When Ir₃Ta₂Mg₂ (#166) is calculated with HSE06, the mean density of states in a window of roughly ±0.4 eV centred on EF is 0.276 states/eV per atom.

When a neutral Ge-on-W antisite defect (next to 3 Ge and 7 Si) in W₄VGe₂Si₈ (#42) (45 atoms per supercell) is calculated with HSE06, the mean density of states in a window of roughly ±0.4 eV centred on EF is 0.137 states/eV per atom.